Calculated properties

DFT (r2SCAN) run on Ca3RuFe2O9 (#123) finished: net magnetic moment μ = 0.7 μ_B/atom
MACE-MPA-0 (machine-learned potential) run on MgInCoCl6 (#149) finished: formation energy from the elements = -1.2 eV atom⁻¹